Computed values

As measured, LaB6 (Pm-3m) has a formation enthalpy of -400.4 kJ/mol (298 K, solution calorimetry in Pt). At the GGA-PBEsol level, LaB6 in Pm-3m shows a formation energy per atom of -0.56 eV/atom.
According to vdW-DF-cx, MoWRh2Co4 in Amm2 (remark: doubtful: it includes the strain energy of another functional's geometry) has a formation energy per atom of -0.13 eV/atom.